According to SevenNet-l3i5+D3(BJ) (machine-learned potential), orthorhombic ordered Rb0.6Li0.4I [Immm, #71] (remark: without LO-TO splitting) has a top optical phonon of 329 cm-1. At the EAM (force field) level, rhombohedral Cu5Pd [R32, #155] shows a volume of 12.5 Å³/atom.